Computed values

CoSi2, A step (close-packed, with a square microfacet) on the (111) surface, fluorite structure, unreconstructed, one layer high by LDA on rescaled PBEsol geometries (remark: not checked against measurements; not resolved from the numerical error) → prefactor A of the repulsive energy per unit length A/w² between steps a distance w apart 579 meV Å